Calculated properties

formula	symmetry	system	functional	remark	result	lab value
Fe3NiSi4	R3	-	r2SCAN	-	density of states within about 0.2 eV of the Fermi level 0.266 states/eV per atom; spin polarisation near the Fermi level -54.95 %; largest spin moment on one atom 0.769 μB	-
tetragonal GaHgZr2	P4/mmm	keeping the Zr2HgAl lattice	r2SCAN	-	density of states within about 0.2 eV of the Fermi level 0.687 states/eV per atom; mean Fermi velocity 4.364 10⁵ m/s	-
tetragonal Pd3V2	I4/mmm	-	BLYP	-	density of states within about 0.2 eV of the Fermi level 1.050 states/eV per atom	-
cubic AuInPdZr	F-43m	-	HSE06	-	density of states within about 0.2 eV of the Fermi level 0.317 states/eV per atom; mean Fermi velocity 7.870 10⁵ m/s	-
LaPdSi2	Cmcm	-	r2SCAN	-	density of states within about 0.2 eV of the Fermi level 0.362 states/eV per atom	-
tetragonal NRu2Zr	P4/nmm	keeping the ZrNb2N lattice	PBEsol	-	density of states within about 0.2 eV of the Fermi level 1.034 states/eV per atom; spin polarisation near the Fermi level 25.92 %; largest spin moment on one atom 0.436 μB	-
tetragonal Al3NbPt2	P4/mmm	-	SCAN	-	density of states within about 0.2 eV of the Fermi level 0.408 states/eV per atom	-
hexagonal Pt3Ta4	P6/mmm	-	SCAN	-	density of states within about 0.2 eV of the Fermi level 0.533 states/eV per atom	-
tetragonal PdSc2Ti	P4/mmm	keeping the Sc2ZrPd lattice	PBEsol	doubtful	density of states within about 0.2 eV of the Fermi level 1.346 states/eV per atom; mean Fermi velocity 2.365 10⁵ m/s	-
Hf2Ni3Cu3	R32	-	AM05	-	density of states within about 0.2 eV of the Fermi level 0.442 states/eV per atom	-
orthorhombic CuNi	Pmma	keeping the CuPt lattice	PBEsol	-	density of states within about 0.2 eV of the Fermi level 1.602 states/eV per atom; mean Fermi velocity 1.603 10⁵ m/s; spin polarisation near the Fermi level -65.03 %; shear modulus (Hill average) 29.81 GPa; Young's modulus (Hill average) 76.15 GPa; largest spin moment on one atom 0.351 μB	Cu0.5Ni0.5 (alloy, Fm-3m): Young's modulus 200 GPa (film, homogeneous annealed foil, (111) texture, in-plane, microtensile test)
tetragonal AlHf5Hg4	P4/mmm	-	PBEsol+SOC	-	density of states within about 0.2 eV of the Fermi level 0.823 states/eV per atom	-
rhombohedral Bi	R-3m	+1.5% uniaxial strain along [11-20], other dimensions held	PBEsol	doubtful: the k-mesh, or the interpolation on it, may be too coarse	density of states within about 0.2 eV of the Fermi level 0.106 states/eV per atom	-
L12 Pd3Ti	-	biaxially strained by -3% in the (111) plane, cell otherwise fixed	LDA	-	density of states within about 0.2 eV of the Fermi level 0.518 states/eV per atom; mean Fermi velocity 2.210 10⁵ m/s; energy relative to the unstrained cell 50.82 meV/atom; mean in-plane stress, positive in tension -20.85 GPa	-
tetragonal CaLaSSe	P4mm	-	r2SCAN+SOC	-	density of states within about 0.2 eV of the Fermi level 0.302 states/eV per atom	-
Ni2CuSn	Fm-3m	+3% shear strain between [110] and [001]	LDA	-	density of states within about 0.2 eV of the Fermi level 0.535 states/eV per atom; mean Fermi velocity 6.243 10⁵ m/s	-